- cubic LiO (No. 225): PBEsol+D3(BJ) (remark: doubtful: it includes the strain energy of another functional's geometry) enthalpy of formation -0.98 eV atom⁻¹; vs experiment: Li2O2 (P63/mmc): formation enthalpy -634.3 kJ/mol (298.15 K)
- CrP2 (P-6m2): PBEsol enthalpy of formation -0.45 eV atom⁻¹
- monoclinic Ni₃AuSn₂Sb (No. 8): AM05 (remark: doubtful: it includes the strain energy of another functional's geometry) enthalpy of formation -0.23 eV atom⁻¹
- orthorhombic ordered Ta₁.₅Nb₀.₅WPt (No. 25): LDA (remark: doubtful: it includes the strain energy of another functional's geometry) enthalpy of formation -0.29 eV atom⁻¹
- rhombohedral Ir₃Al₃Si (No. 166): PET-OMat-S (machine-learned potential) enthalpy of formation -0.67 eV atom⁻¹
- HfTiNi2Si2 (R3m): MACE-MPA-0+D3(BJ) (machine-learned potential) enthalpy of formation -0.77 eV atom⁻¹
- triclinic C₆H₁₄Fe₂N₄O₄S₂ (No. 2): r²SCAN+D3(BJ) enthalpy of formation -0.24 eV atom⁻¹
- rhombohedral PdPt₆ (No. 166): PET-OMat-S (machine-learned potential) enthalpy of formation 0.06 eV atom⁻¹
- orthorhombic ordered In₀.₈Al₀.₂P₀.₆As₀.₄ (No. 44): PET-OMAD-S (machine-learned potential) enthalpy of formation -0.26 eV atom⁻¹
- TaTiCo4Al2 (P4/mmm): WC (remark: doubtful: it includes the strain energy of another functional's geometry) enthalpy of formation -0.57 eV atom⁻¹
- monoclinic PtCuZn₄ (No. 12): PET-OMAD-S (machine-learned potential) enthalpy of formation -0.28 eV atom⁻¹
- SrAg3 (Pnma): MACE-MPA-0 (machine-learned potential) enthalpy of formation -0.23 eV atom⁻¹
- trigonal Ti₉Hg₃CN₂ (No. 164): PBEsol enthalpy of formation -0.88 eV atom⁻¹
- monoclinic CuPtCo₂O₄ (No. 10): r²SCAN enthalpy of formation -1.09 eV atom⁻¹
- TiPdAu (I4mm): LDA enthalpy of formation -0.65 eV atom⁻¹
- Ta3Nb2MoC6 (P3m1): PBEsol enthalpy of formation -0.53 eV atom⁻¹
- rhombohedral Mo₂ZnC (No. 166): PBEsol enthalpy of formation -0.01 eV atom⁻¹
- orthorhombic URh₂Ga₂ (No. 69): LDA (remark: doubtful: it includes the strain energy of another functional's geometry) enthalpy of formation -0.37 eV atom⁻¹
- rhombohedral COS (No. 160): optPBE-vdW enthalpy of formation -0.68 eV atom⁻¹
- trigonal ordered In₂.₅Al₀.₅N₂Sb (No. 156): PBEsol enthalpy of formation -0.10 eV atom⁻¹
- rhombohedral CaSnC₂O₆ (No. 148): PBEsol enthalpy of formation -1.84 eV atom⁻¹
- tetragonal BeCdSnO₄ (No. 112): r²SCAN enthalpy of formation -1.85 eV atom⁻¹
- YLuO3 (R-3c): LDA (remark: doubtful: it includes the strain energy of another functional's geometry) enthalpy of formation -3.71 eV atom⁻¹
- Au2InSb (P4/mmm): optB88-vdW enthalpy of formation 0.00 eV atom⁻¹